Calculated properties

monoclinic scandium vanadium germanide Sc$_{2}$V$_{3}$Ge$_{4}$ in P2$_{1}$/c by r2SCAN → E$_{form}$ -0.68 eV per atom
tetragonal Hf$_{2}$Rh$_{2}$Au intermetallic in P4/mbm by r2SCAN → average Bader volume of Hf 13.0 Å^3, average Bader volume of Rh 19.7 Å^3, average Bader volume of Au 22.6 Å^3
orthorhombic Ba$_{4}$Zn$_{3}$Ga intermetallic in Pmm2 by r2SCAN → closest Zn–Zn contact distance 2.47 Å, NN Zn–Ga separation 2.48 Å, NN Ba–Zn separation 3.42 Å
Ruddlesden–Popper Al$_{2}$Dy$_{2}$SrO$_{7}$ by r2SCAN → average Bader volume of Sr 14.6 Å^3, average Bader volume of Dy 13.1 Å^3, average Bader volume of Al 3.1 Å^3, average Bader volume of O 12.2 Å^3
monoclinic LaAtCl$_{2}$ in P2$_{1}$/m by r²SCAN+rVV10 shifted to the HSE06 gap → index of refraction at 3° to the a-axis for a wavelength of 589 nm 2.16, refractive index n$_{b}$ at 589 nm 2.25, index of refraction at 589 nm almost perpendicular to the ab-plane 2.27
hexagonal W$_{4}$Cr$_{3}$ intermetallic in P6/mmm by r2SCAN → lightness (L*) 81, a* -1, b* value 0.00, CIELAB chroma 1
orthorhombic lanthanum copper silicide LaCuSi in Immm by r2SCAN → average imaginary part of the interband relative permittivity (800–2500 nm) 28
orthorhombic Y$_{3}$SbS$_{6}$ in Cmc2$_{1}$ by r2SCAN → E$_{form}$ -1.81 eV per atom
rhombohedral europium osmium oxide Eu$_{6}$OsO$_{12}$ in R$\bar{3}$ by r2SCAN → occupation n_2p per O atom 4.8, DOS-weighted average of E − E$_{F}$ over occupied O 2p states -3.05 eV
orthorhombic calcium yttrium gold sulfide CaYAuS$_{3}$ in Cmcm by r2SCAN → occupation n_4d per Y atom 1.9, occupation n_5d per Au atom 9.5, centroid of the occupied Au 5d PDOS (E$_{VBM}$ = 0) -4.02 eV, occupation n_3p per S atom 4.9, centroid of the occupied S 3p PDOS (E$_{VBM}$ = 0) -2.79 eV
orthorhombic calcium copper antimonide Ca$_{3}$Cu$_{2}$Sb$_{3}$ in Cmcm by r2SCAN → mean atoms-in-molecules (AIM) charge on Ca 1.39 e, mean atoms-in-molecules (AIM) charge on Cu -0.28 e, mean atoms-in-molecules (AIM) charge on Sb -1.20 e
PbRu(PO4)2 in C2/m by r2SCAN → density of states effective mass for electrons 8.6 mₑ, conduction band effective density of states N$_{c}$ at 300 K 6.3e+20 per cm³, separation between the lowest conduction band and the next one of the same spin 0.06 eV, hole effective mass m$_{h}$* 2.8 mₑ, valence-band density-of-states effective mass 5.2 mₑ, effective density of states in the valence band at 300 K 3e+20 per cm³
tetragonal Pr$_{6}$Fe$_{13}$Tl intermetallic in I4/mcm by r2SCAN → occupation n_6p per Tl atom 2.4, DOS-weighted average of E − E$_{F}$ over occupied Tl 6p states -1.21 eV
Ti3V3Pt2 in R32 by r2SCAN (remark: metallic, and in good metals electrons carry most of the heat) → B/G ratio 1.92, v$_{l}$ 5.68 km/s, transverse wave speed c$_{T}$ 3.15 km/s, average sound speed v$_{avg}$ 3.51 km/s, Θ$_{D}$ 426 K, κ$_{L}$,min 1.1 W/m-K
monoclinic rhodium platinum antimonide Rh$_{2}$Pt$_{8}$Sb in C2/m by r2SCAN → NN Rh–Pt separation 2.72 Å, closest Pt–Pt contact distance 2.76 Å, NN Pt–Sb separation 2.80 Å
Ru2 U1 Zn1 in P4/mmm by r2SCAN → ρλ product along the least favorable axis 24.0 ×10⁻¹⁶ Ω m², current spin polarisation P 8 %
tetragonal lanthanum yttrium antimonide La$_{4}$YSb$_{5}$ in I4/m by r²SCAN+rVV10 → elastic modulus c$_{11}$ 128 GPa, elastic modulus c$_{12}$ 31.2 GPa, elastic modulus c$_{13}$ 16.4 GPa, elastic modulus c$_{33}$ 142 GPa, elastic modulus c$_{44}$ 22.0 GPa, elastic modulus c$_{66}$ 36.7 GPa
Li2MnSnCl8 in P2/m by r²SCAN+U+rVV10 → effective mass of electrons at an angle of 2° to [101] 0.54 mₑ, electron effective mass along b 0.98 mₑ, effective mass of electrons at an angle of 4° to [10$\bar{1}$] 2.1 mₑ
Cu2Au5In in I4/mmm by r2SCAN → Fermi-level DOS projected onto Cu 3d orbitals (per eV per Cu atom) 0.092, Fermi-level DOS projected onto Au 5d orbitals (per eV per Au atom) 0.093, Fermi-level DOS projected onto In 5s orbitals (per eV per In atom) 0.11, Fermi-level DOS projected onto In 5p orbitals (per eV per In atom) 0.44
orthorhombic Ni$_{4}$IrZn$_{3}$ intermetallic in Pmma by r2SCAN → mean atomic volume 11.9 A^3/atom
RbCaMnCl6 in C2 by r²SCAN+U+rVV10 → NN Mn–Cl separation 2.31 Å, NN Ca–Cl separation 2.65 Å, NN Rb–Cl separation 3.23 Å
Zr2NiAl5 in Pbam by r2SCAN → elastic modulus c$_{11}$ 238 GPa, elastic modulus c$_{12}$ 51.3 GPa, elastic modulus c$_{13}$ 70.9 GPa, elastic modulus c$_{22}$ 241 GPa, elastic modulus c$_{23}$ 69.1 GPa, elastic modulus c$_{33}$ 224 GPa
cubic YPb$_{2}$SbO$_{6}$ in Fm$\bar{3}$m by r2SCAN → density of states effective mass for electrons 0.71 mₑ, conduction band effective density of states N$_{c}$ at 300 K 1.5e+19 per cm³, energy separation to the next conduction band 1.76 eV, hole effective mass m$_{h}$* 1.9 mₑ, valence-band density-of-states effective mass 8.7 mₑ, effective density of states in the valence band at 300 K 6.4e+20 per cm³
orthorhombic NbRuRhAu intermetallic in Pmmm, 99Ru Mössbauer spectroscopy by r2SCAN → Ru isomer shift relative to Ru metal -0.26 mm/s, Mössbauer quadrupole coupling of ruthenium -0.30 mm/s, electric field gradient V$_{zz}$ at Ru -3.86 ×10²¹ V/m², EFG asymmetry (Ru) 0.66
orthorhombic AlYbPO in Pmc2$_{1}$ by r²SCAN shifted to the HSE06 gap → theoretical energy difference ΔE (absorption onset minus band gap) 0.09 eV, energy at which direct absorption first reaches 10 per micrometre 1.64 eV, 589 nm absorption coefficient due to k-conserving transitions 30 per μm, limiting efficiency of a 0.5-micrometre-thick solar cell based on the direct absorption spectrum 28.5 %
orthorhombic AlGeI in Cmcm by r²SCAN+rVV10 shifted to the HSE06 gap → theoretical energy difference ΔE (absorption onset minus band gap) 1.18 eV, energy at which direct absorption first reaches 10 per micrometre 2.75 eV, 589 nm absorption coefficient due to k-conserving transitions 0.84 per μm, limiting efficiency of a 0.5-micrometre-thick solar cell based on the direct absorption spectrum 10.6 %
Sr6Bi3P in P21/c by r²SCAN+rVV10 → B/G ratio 2.19, v$_{l}$ 3.12 km/s, transverse wave speed c$_{T}$ 1.66 km/s, average sound speed v$_{avg}$ 1.86 km/s, Θ$_{D}$ 162 K, κ$_{L}$,min 0.31 W/m-K
monoclinic potassium gold iodide KAuI$_{4}$ in P2$_{1}$/c by r²SCAN+rVV10 → E$_{form}$ -0.62 eV per atom
tetragonal SrTaRh$_{2}$ intermetallic in P4/mmm by r2SCAN → DOS at E$_{F}$ with SOC 0.82 per eV per atom
hexagonal lutetium gallium oxide LuGaO$_{3}$ in P6$_{3}$cm by HSE06 → theoretical bandgap 4.62 eV
rhombohedral ordered LaMg$_{1.5}$Zn$_{0.5}$ in R$\bar{3}$m by r2SCAN → ρλ product along the least favorable axis 19.0 ×10⁻¹⁶ Ω m²
MgZr4Co2In4 in P2/m by r2SCAN → elastic shear modulus 49.0 GPa, Young's modulus E 124 GPa, Poisson's ratio ν 0.27, density 7.17 g/cm³, bulk modulus −V(∂P/∂V) 89.7 GPa, universal anisotropy index A^U 0.30